Computed values

Task: estimate the transition-state theory on rev-vdW-DF2//r2SCAN+rVV10 result for tricarbonyl(trimethylenemethane)ruthenium adsorbed on a full inhibitor layer of 1,2,4-triazole (bound by triazole + OH* → C2H2N3* + H2O; 3.4 per nm²) on amorphous SiO$_2$ with 4.1×10¹⁴ OH/cm² (1.45 nm² supercell, gas pressure 10 Pa) (remark: not checked against measurements; one patch of a glass that a learned potential made; the slab has a lower form; with estimated vibrations).
Answer: log10 of the equilibrium fractional coverage by the intact molecule, ignoring reactions (250 °C) -9.6